missing O atom near the interface of a GeO2 film on Ge(111), within a-GeO2, 4.7 Å beyond interface 1, first shell of 2 Ge; TASK (remark: one site in one model; shallow levels aren't counted); equilibrium charge state for any Fermi level position in the Ge gap: 0.00 e
interstitial hydrogen near the interface between HfO2 and Ge(001), 2.3 Å into the Ge from interface 2 (lower Ge(001) face against HfO2), q=+1 bonding 2 Ge, q=-1 bonding 1 Ge; HSE06 (remark: one site in one model; shallow levels aren't counted; its depth differs with its charge); equilibrium charge state for any Fermi level position in the Ge gap: -1 e